1. corundum (Al₂O₃), zinc–nitrogen defect pair (Zn_Al–N_O), spin-1/2 center with charge +1 and roughly C1 symmetry: r2SCAN on HSE06 geometries (remark: this charge is never the stable one) total spin-up minus spin-down population of the Al atoms 0.01 electrons, total spin-up minus spin-down population of the N atoms 0.69 electrons, total spin-up minus spin-down population of the O atoms 0.27 electrons, total spin-up minus spin-down population of the Zn atoms 0.03 electrons
2. wurtzite AlN in P63mc, Ta on Al's site, charge 0, spin 1, about C3v symmetry: HSE06 total spin-up minus spin-down population of the Al atoms 0.26 electrons, total spin-up minus spin-down population of the N atoms 0.44 electrons, total spin-up minus spin-down population of the Ta atoms 1.30 electrons